First-principles data

| compound | system | theory | minimum Ti–Ni separation [Å] | minimum Ti–Al separation [Å] | Δδ_n (normal expansion, relative to clean GB) [Å] |
|---|---|---|---|---|---|
| Ti substituting for Ni at the Σ5 (310)[001] symmetric tilt grain boundary in CsCl-type NiAl | 1.29 solute atoms per nm² | r²SCAN | 2.65 | 2.65 | 0.11 |